With r²SCAN, we obtain for the Σ85 (920)[001] symmetric tilt grain boundary in fcc Al (remark: not checked against measurements) a work of separation per unit area of 1.62 J/m².
Calculations on a Zn atom (bonded to 4 O at 1.82 to 2.32 Å) in amorphous oxide with a metal composition of In:Ga:Zn = 2:1:2 (defect-free quenched configuration #2) with r²SCAN (remark: such values missed their lab check; a learned potential made the glass) yield a ⁶⁷Zn quadrupole coupling constant (C_Q) of -38.8 MHz and a η (EFG) of 0.75.
Calculations on scission of AlF2I* into AlF2* and I* on γ-TiAl(110) terminated by Al with rev-vdW-DF2 yield a breaking Al-I bond distance at the TS of 3.09 Å, a modulus of the imaginary harmonic frequency of the transition structure on a rigid slab of 28 cm⁻¹, a Bader charge on the adsorbate in the transition state (net) of -1.24 e and a ΔZPE‡ (forward) of -0.01 eV.
Calculations on P63mc 4H-SiC with 2.08% Al occupancy of the C sublattice (1.0×10²¹ cm⁻³) (r2SCAN cell dimensions of the dopant-free crystal, periodic neutral dopants, h site 4-fold coordinated by Si, local point group 3m, spin-orbit effects excluded) with TASK on r²SCAN geometries (remark: not checked against measurements; another form is close in energy, and other methods may prefer it; the valence band edge is ill-defined) yield a calculated average position of the spin-majority impurity-derived gap band with respect to the valence band top of 0.90 eV, a calculated offset from the valence band maximum to the bottom of the majority-spin in-gap dopant band of 0.82 eV, a calculated upper edge of the majority-spin impurity band in the gap, measured from the valence band maximum of 1.01 eV, an electron occupancy of the in-gap impurity band in the majority-spin channel of 100 %, an Al character of the majority-spin in-gap impurity band of 19 % and a combined contribution of the sites adjacent to the Al dopant to the spin-majority defect band in the gap of 29 %.
With r²SCAN-D4/SMD//B3LYP-D4, we obtain for F⁻-mediated hydrolysis of the Si–O linkage in the SiO2 model compound SiF3-OSiH3 under aqueous conditions (extra explicit waters: 3, etchant: 1 M, mechanism: associative) (remark: this method missed its lab check) a Δ‡G at 25 °C (greatest increase from the reactants or any preceding local minimum) of 54.7 kJ mol⁻¹ and a log10 k (Eyring, per bond, k in s⁻¹, 25 °C, 1 M etchant) of 3.2.
With B2GP-PLYP-D3(BJ)//ωB97X-D3(BJ), we obtain for the gas-phase dissociation Al(MeCp)Me2 → Al(MeCp)Me + CH3 (remark: not checked against measurements) a dissociation energy at 0 K of 3.24 eV.
Calculations on an interstitial metal atom, In, in organosilicate low-k dielectric (SiCOH) with [CH3]/[Si] = 2/3 (charge state +1, EF at midgap, averaged over the lowest-energy site of each cell) with HSE06 on r²SCAN geometries (remark: not checked against measurements; the glass is a bond-switching model) yield a formation energy with μ_In set to the energy of an isolated In atom of -1.60 eV.
With transition-state theory on optB88-vdW//r²SCAN+rVV10, we obtain for the reaction RuCpEt(CO)2 → Ru(C5H5)Et(CO)* + CO* (RuCpEt(CO)2 = dicarbonyl(cyclopentadienyl)(ethyl)ruthenium) at a full inhibitor layer of butanethiol (bound by BuSH → C4H9S* + ½ H2; 5.7 per nm²) on bare Ru(0001) (1.57 nm² cell, gas at 10 Pa) (remark: not checked against measurements; a structure isn't fully relaxed; a surface atom is drawn up, over an unknown barrier; from a constrained structure, not a true saddle; the final products' energy is unknown; the inhibitors move aside, over an unknown barrier; with estimated vibrations) a log10 of the site-normalized net reaction rate in s⁻¹ at 150 °C, with competing channels neglected of -59.3, a log10 of the site-normalized net reaction rate in s⁻¹ at 250 °C, with competing channels neglected of -48.5 and a log10 of the site-normalized net reaction rate in s⁻¹ at 350 °C, with competing channels neglected of -41.2.
Calculations on the gas-phase dissociation AlMe2(NMe3) → AlMe2 + NMe3 with r²SCAN-D4//ωB97X-D3(BJ) (remark: not checked against measurements) yield a dissociation energy at 0 K of 1.03 eV.
Calculations on the initial uptake of tricarbonyl(trimethylenemethane)ruthenium after the inhibitor aniline (100 Pa; a layer with a one-molecule gap in each cell wherever it stays) on bare W(110) versus amorphous SiO2 with 4.1 OH per nm² (precursor at 10 Pa) with transition-state theory on optB88-vdW//r²SCAN+rVV10 (no better than guessing on published processes) (remark: r2SCAN+rVV10 missed its lab check on sticking probabilities; first steps on ideal surfaces, not a film's selectivity; one patch of a glass that a learned potential made; the reference surface relaxed to a lower form; the slab has a lower form; this approach missed its lab check on selectivity; uptake on W(110) may be too high) yield a log10 of the relative uptake rate on W(110) versus SiO2 at 150 °C of 4.6.
Calculations on perovskite BaTiO3 with 4 Ba replaced by Ca in a supercell of 8 formula units (one quasi-random cell, stress-free, space group Pmm2, pseudocubic axes a ≤ b ≤ c, single domain at 0 K and fixed strain) with PBEsol (remark: the same calculation in r2SCAN+rVV10 missed its lab check; the perovskite cell's tilts and polarity may come from its cation order; the cell is polar, so this may be a frozen ferroelectric's response) yield a mean static relative permittivity of 96.4, a static dielectric constant along a of 102, a static permittivity εb of 162 and a static permittivity εc of 25.2.
With HSE06 ΔSCF on r²SCAN+rVV10 geometries, we obtain for a C atom (bonded to H, 2 C and Ru; the higher in binding energy of 2 such; one of 4 alike) of gaseous bis(ethylcyclopentadienyl)ruthenium (Ru(EtCp)2) (single molecule in vacuum) (remark: its lab check passed, but lacked some of these elements) a C 1s ionization potential (IP, relative to vacuum, aligned to one experimental line) of 289.95 eV and a ΔBE(C 1s) vs. gas-phase CH4 (reference C bonded to 4 H) of -0.89 eV.
Calculations on Co on Si's site in 4H-SiC in P63mc (4H polytype, charge 0, spin 1/2, on the hexagonal site of Si, about Cs symmetry, nucleus: C with 3 Si at 1.87 to 1.89 Å and 1 Co at 1.93 Å, 1.93 Å from the atom with the most spin, mean of 2 alike) with HSE06 (remark: may be spin-contaminated) yield a ¹³C hyperfine A-tensor eigenvalue closest to zero of -20.8 MHz, a principal ¹³C hyperfine coupling constant of intermediate magnitude of -28.9 MHz, a ¹³C hyperfine tensor eigenvalue with the largest absolute value of -67.5 MHz and a core contribution to A_iso(¹³C) of 18.6 MHz.
Calculations on the gas-phase dissociative ionization e⁻ + Te(OMe) → Te + OCH3⁺ (rearranged) + 2 e⁻ with CCSD(T)//ωB97X-D3(BJ) (remark: not checked against measurements) yield a 0 K thermochemical threshold energy of 9.28 eV.
With r²SCAN, we obtain for a sodium substitutional on magnesium in rock salt MgO (net charge -1 e) a Na off-centering distance d_off of 0.00 Å.
With harmonic transition-state theory on optB88-vdW//rev-vdW-DF2, we obtain for the reaction AlHBr2* → AlBr2* + H* on W(110) (remark: the same calculation in rev-vdW-DF2 missed its lab check on barriers; a bond is so stretched that an adsorbate may be little more than its pieces) a lg(k_rev/s⁻¹) at 300 °C, site-normalised, unit coverages of 8.6.
Calculations on the gas-phase dissociation Sn(NMe2)2⁺ → Sn(NMe2)⁺ + NMe2 with ωB97M-V//ωB97X-D3(BJ) (remark: not checked against measurements) yield a 0 K dissociation energy of 1.72 eV.
With HSE06, we obtain for a Si atom (bonded to 3 Si at 2.39 to 2.44 Å; 0.0 Å from the defect's centre; 0.2 Å into the Si from the Si/SiO2 interface at the channel's upper face) at a Si dangling bond (backed by three Si) (charge -1; 0.2 Å into the Si from the Si/SiO2 interface at the channel's upper face) in a stack of HfO2/SiO2 on Si(001) (remark: one small model of the interface) an IAO partial charge on Si in the ground state of -0.32 e.
Calculations on a copper substitutional on tungsten in hexagonal CW in P-6m2, hexagonal (rich conditions defined by equilibrium with the elemental solids or by vacancy formation energies falling to zero, other intermetallic or compound phases disregarded) with PBEsol on r²SCAN geometries (remark: not checked against measurements) yield an E_sol(Cu), W-rich, μ_Cu = E_bulk(Cu) of 4.66 eV and an E_sol(Cu), C-rich, μ_Cu = E_bulk(Cu) of 4.17 eV.
With transition-state theory with Eckart tunneling on PBE0-D3(BJ)//ωB97X-D3(BJ), we obtain for the gas-phase ligand-exchange reaction RhCl(CO)2 + SiH2I2 → RhI(CO)2 + SiH2ClI (remark: not checked against measurements; overstated, as the saddle lies below the reactants) a base-10 logarithm of the limiting high-pressure rate constant k∞ in cm³ molecule⁻¹ s⁻¹ at 100 °C of -9.7, a base-10 logarithm of the limiting high-pressure rate constant k∞ in cm³ molecule⁻¹ s⁻¹ at 200 °C of -9.7, a base-10 logarithm of the limiting high-pressure rate constant k∞ in cm³ molecule⁻¹ s⁻¹ at 300 °C of -10.3 and a base-10 logarithm of the limiting high-pressure rate constant k∞ in cm³ molecule⁻¹ s⁻¹ at 400 °C of -11.1.
Calculations on TiNCl2 on the N/Ti-terminated (100) surface of TiN with rev-vdW-DF2 yield a net Bader charge of the adsorbate of -0.79 e, an adsorbate-induced work function change, one adsorbate per 1.07 nm² of 1.00 eV and a highest-frequency harmonic mode of the adsorbate of 841 cm⁻¹.
Calculations on W(CO)6 adsorbed on silanol-terminated α-quartz SiO2(0001), 9.7 geminal Si–OH nm⁻² (molecularly adsorbed at 0.70 per nm²) with r²SCAN+rVV10 (remark: this method missed its lab check) yield an adsorbate binding energy Eb (more negative = stronger binding) of -0.61 eV.
With HSE06, we obtain for oxygen vacancy near the SiO2/GaN(1-100) interface (site in the amorphous SiO2 film, 3.5 Å off interface 2, CN = 2 (Si)) (remark: one site in one model; a metastable level; this method missed its lab check) a +2/+1 trap level above the GaN valence band edge of 2.63 eV, a conduction band minimum of GaN minus the (+2/+1) charge transition level of 0.58 eV, a (+2/+1) charge transition level above the VBM of amorphous SiO2 of 3.79 eV, a (+2/+1) charge transition level below the CBM of amorphous SiO2 of 3.68 eV, a +1/0 trap level above the GaN valence band edge of 1.54 eV and a conduction band minimum of GaN minus the (+1/0) charge transition level of 1.67 eV.
With PBEsol ΔSCF on r²SCAN+rVV10 geometries, we obtain for a B atom (bonded to 3 Cl, and to O of the surface) of intact adsorbed BCl3 on amorphous HfO2 with 6.7 OH per nm² (coverage 0.84 per nm²) (remark: not checked against measurements; one small patch, and a learned potential made the glass; a bond of the surface opens) a ΔBE(B 1s) vs. gas-phase BCl3 (reference B bonded to 3 Cl) of -2.59 eV.
With rev-vdW-DF2//r²SCAN+rVV10, we obtain for the reaction HBr(g) → Br(surface) + 1/2 H2(g) on clean Mo(110) surface after uptake of 4.8 Br atoms/nm² (0.84 nm² surface cell) (remark: r2SCAN+rVV10 missed its lab check) a cumulative average reaction energy up to this coverage, starting from zero of -2.38 eV.
With B3LYP-D4/C-PCM, we obtain for the third transition state in the aqueous cleavage of the P-O bond of PH(O)(OCH2CH3)-OCH2CH3 by acid hydrolysis with H3O⁺ (3 further explicit waters, etchant at 1 mol/L, associative path; at this point: P-O breaks and H transfer) a P-O bond distance (bond to the leaving group) of 1.879 Å and a modulus of the imaginary frequency ωi of 585 cm⁻¹.
Calculations on the Al knock-on in Al2O3 (corundum-type, 6-fold O coordination, 190-atom cell, T = 0 K, launched along [1 -0.81 -0.19 -0.49] at 39° to the vector to a bonded neighbor, aimed to pass 0.7 Å from the Al atom 3.1 Å ahead) with r²SCAN molecular dynamics (remark: this method missed its lab check in oxides) yield a TDE for any surviving defect of 53.8 eV and a displacement threshold energy Ed for creating a Frenkel pair of any atom of 53.8 eV.
With r²SCAN ΔSCF, we obtain for a pair made of an oxygen-on-nitrogen antisite and a vacancy on the nitrogen sublattice in sinoite (N2OSi2) (charge -2, atom: Si with 1 O at 1.67 Å, 2 N at 1.75 to 1.81 Å and 1 Si at 2.36 Å, 2.7 Å from the defect) (remark: such values missed their lab check; the frozen core may make Si's shifts 10 to 20% too large) a Si 2p core-electron binding energy shift (ΔCEBE) relative to the pristine lattice of -2.99 eV, an initial-state contribution to the Si 2p core-level shift relative to the perfect crystal of -2.57 eV and a screening contribution to the Si 2p binding-energy shift with respect to the pristine crystal of -0.42 eV.
With ωB97M-V//ωB97X-D3(BJ), we obtain for ZrCl4 + SiH3 → ZrCl3 + SiH3Cl (abstraction, gas phase) an Eckart transmission coefficient for the highest-energy transition state at 100 °C of 1, an Eckart transmission coefficient for the highest-energy transition state at 200 °C of 1, an Eckart transmission coefficient for the highest-energy transition state at 300 °C of 1 and an Eckart transmission coefficient for the highest-energy transition state at 400 °C of 1.
With DD-PBE0 on HSE06 geometries, we obtain for a vacancy on the gallium sublattice in wurtzite GaN (charge 0, spin 3/2, about C3v symmetry, nucleus: Ga with 4 N at 1.95 to 1.96 Å, 3.56 Å from the atom with the most spin, mean of 3 alike) a ⁶⁹Ga nuclear quadrupole coupling eQV_zz/h of 2.38 MHz and an integrated spin magnetization in the atom's Voronoi volume of -0.001 electrons.
With PBEsol, we obtain for disorder due to antisite defects in cubic Al3Sc in Pm-3m, cubic (S_LRO = 0.00, versus 1 for the ordered crystal and 0 for random site occupancy) (remark: the lattice partly rebuilt itself on relaxing; a cell changed shape, which a film might not allow) a minimum Sc–Sc nearest-neighbor distance of 2.89 Å, a minimum interatomic distance r_min for Sc-Al pairs of 2.71 Å and a minimum Al–Al nearest-neighbor distance of 2.55 Å.
Calculations on tetragonal As4Mo5 in I4/m, tetragonal (r²SCAN geometry) with HSE06 yield a ballistic conductance per unit area across the (001) plane of 0.594 ×10¹⁵ S/m², a ballistic conductance per unit area across the (100) plane of 0.238 ×10¹⁵ S/m², a ballistic conductance per unit area across the (110) plane of 0.233 ×10¹⁵ S/m², a ballistic conductance per unit area across the (101) plane of 0.574 ×10¹⁵ S/m² and a ballistic conductance per unit area across the (111) plane of 0.553 ×10¹⁵ S/m².